Simulation summary

Compound	System	Theory	Remark	Molecular ΔE_ads (negative for binding) [eV]
amorphous HfO2 surface bearing 6.7 OH groups per nm²	HfCl4 adsorbed on a full inhibitor layer of phenylphosphonic acid (bound by PhPO3H2 + OH* → PC6H5O3* + H* + H2O; 3.3 per nm²), less one molecule per cell,, 1.19 nm² cell	HSE06-D3(BJ)//r2SCAN+rVV10	not checked against measurements; includes a rearrangement of the surface; one patch of a glass that a learned potential made	-1.65